Calculated properties

interstitial H near the interface of nitrided SiO2 on 4H-SiC(11-20), 5.3 Å into the 4H-SiC from interface 2, bonded to 1 C + 1 Si at charge +1, bonded to 4 Si at charge -1 by HSE06 (remark: one site in one model; a metastable level; its depth differs with its charge; this method missed its lab check) => thermodynamic transition level ε(0/-1) relative to the 4H-SiC valence band maximum 1.23 eV, E_CBM − ε(0/-1) in 4H-SiC 1.91 eV, thermodynamic charge-state transition energy (0/-1) measured from the valence band top of amorphous SiO₂ 3.82 eV, thermodynamic transition level (0/-1), energy below the conduction band minimum of amorphous SiO₂ 3.65 eV